Compound & System & Method & Remark & Defect effective U parameter centered on charge state 0 [eV] \\
\hline
interstitial H near the interface of SiO2 on the polar faces of 4H-SiC (model 3) & 1.2 Å into the amorphous SiO2 from interface 1, the Si face, (0001), of 4H-SiC against SiO2, bonded to 1 C at charge +1, bonded to 1 Si at charge -1 & r2SCAN meta-GGA & one site in one model; the same calculation in HSE06 missed its lab check & 0.96 \\